Calculated properties

Within r2SCAN, Li in an interstitial position (Li(i)) in Zr6O2N (Pnnm) is found to have a change in total magnetic moment of the cell on adding one Li atom of 0.00 μB.
Within r2SCAN, Li in an interstitial position (Li(i)) in γ-Ni31Si12 is found to have a change in total magnetic moment of the cell on adding one Li atom of 0.00 μB.